formula & symmetry & case & theory & E$_{surf}$ [J/m²] \\
\hline
LaFe2Al8 & Pbam & (110) surface, ending in half a plane of Al over Al & r²SCAN & 1.53 \\